Compound	Case	Functional	Highest occupied level of the slab (after the step, with any gaseous product gone, relative to vacuum) [eV]	Lowest unoccupied level of the slab (after the step, with any gaseous product gone, relative to vacuum) [eV]	Change in the cell's outward dipole (after the step, with any gaseous product gone, from the surface before the step) [e Å]
α-cristobalite SiO2(101) with 4.9 single silanols per nm²	reaction O-Sn(NMe2)2(OH)* + H2O → O-Sn(NMe2)(OH)2* + HNMe2 (co-reactant's ligand exchange; following O-H* + Sn(NMe2)4 → O-Sn(NMe2)3* + HNMe2 and then O-Sn(NMe2)3* + H2O → O-Sn(NMe2)2(OH)* + HNMe2; the grafted Sn is bonded to one O of the surface), 1.63 nm² cell	r2SCAN+rVV10	-5.90	-2.44	-0.14